MnCu₆La₄S₁₀ (space group P1̄), (011̄) facet, top layer Cu, then S
functional: r2SCAN
tensile surface stress averaged over directions: 0.5 N/m

In₆SbO₁₂ (space group R3̄), (213̄4) facet, top layer InO₃ (out of In₄SbO₆), then InO (out of InO₃), 2 O (out of InO₃), In₃SbO₃ (out of In₄SbO₆) and InO₃
functional: r2SCAN
tensile surface stress averaged over directions: 0.3 N/m

Ti₄FeS₈ (space group C2/m), (201̄) facet, top layer a half layer of Fe, then 4 S
functional: r2SCAN
tensile surface stress averaged over directions: -0.5 N/m

Cu₂ZrP₂ (space group P3̄m1), (0001) facet, top layer Cu, then P
functional: r2SCAN
tensile surface stress averaged over directions: -1.4 N/m

Ni₂YSi (space group Pnma), (101) facet, top layer Y, then Y and Si
functional: r2SCAN
tensile surface stress averaged over directions: 1.7 N/m

3R-NiAgO₂, (101̄1) facet, top layer a half layer of Ni, then O
functional: r2SCAN
tensile surface stress averaged over directions: -0.1 N/m

Sn₄Au₄Sr₃ (space group Immm), (100) facet, top layer Sn4Au4Sr3, then Sn4Au4Sr3
functional: r2SCAN
tensile surface stress averaged over directions: 0.8 N/m

ReNiBa₂O₆ (space group Fm3̄m), (111) facet, top layer a half layer of Ni, then BaO₃
functional: r2SCAN
tensile surface stress averaged over directions: -0.8 N/m

Ir₂Tm (space group Fd3̄m), (111) facet, top layer a half layer of Ir, then Tm
functional: r2SCAN
tensile surface stress averaged over directions: 3.1 N/m

ordered Ba₀.₅Sr₀.₅TiO₃ (space group P4/mmm), (101) facet, top layer a half layer of SrO, then TiO₂
functional: r2SCAN
tensile surface stress averaged over directions: -1.1 N/m

Ni2Zn3Ge (space group Fd-3m), (100) surface, ending in half a plane of Zn over Zn
functional: r2SCAN
tensile surface stress averaged over directions: 1.2 N/m

InMnF₃ (space group P1̄), (010) facet, top layer F, then In
functional: r2SCAN+U+rVV10
tensile surface stress averaged over directions: 0.6 N/m